Computed values

compound & case & method & shortest bond from adsorbate O to surface Pd [Å] \\
\hline
methanol on clean Pd(111) & molecular adsorption, coverage 0.95 nm⁻² & vdW-DF2 & 2.45 \\